Simulation summary

- carbon (Fd-3m, no. 227), substitutional S atom (S_C), charge +1, spin 1/2, about C3v symmetry, nucleus: C with 4 C at 1.54 to 1.56 Å, 2.94 Å from the atom with the most spin, mean of 3 alike: HSE ¹³C hyperfine A-tensor eigenvalue closest to zero 26.6 MHz, ¹³C hyperfine tensor eigenvalue with the second-largest absolute value 26.9 MHz, A(¹³C) principal value (largest in magnitude) 29.4 MHz, core spin-polarisation contribution to the ¹³C Fermi contact term 0.24 MHz
- 4H-SiC (P63mc), Be on Si's site next to interstitial O, 4H polytype, charge -1, spin 1/2, on the quasi-cubic site of Si, about Cs symmetry, nucleus: C with 3 Si at 1.85 to 1.87 Å and 1 Be at 1.92 Å, 3.06 Å from the atom with the most spin: HSE ¹³C hyperfine A-tensor eigenvalue closest to zero 25.3 MHz, ¹³C hyperfine tensor eigenvalue with the second-largest absolute value 25.6 MHz, A(¹³C) principal value (largest in magnitude) 34.0 MHz, core spin-polarisation contribution to the ¹³C Fermi contact term -2.37 MHz